DFT results

- monoclinic As2 Ga1 In3 Sb2 (Pm): PBEsol density of states within about 0.4 eV of the Fermi level 0.393 states/eV per atom